Simulation summary

According to ωB97X-D3(BJ), gaseous ReS2⁺ (triplet, cation of: rhenium disulfide) (remark: a ground state's spin is unsure) has a centre-to-ligand Re–S distance of 2.039 angstrom and a S–Re–S interatomic angle of 110 degrees.